Calculated properties

| formula | method | remark | activation energy from the adsorbed reactant [eV] |
|---|---|---|---|
| decomposition of the CoCl adsorbate to Co and Cl adatoms on cobalt (0001) | rev-vdW-DF2 | this method missed its lab check; the saddle has no imaginary mode on a rigid slab | 0.14 |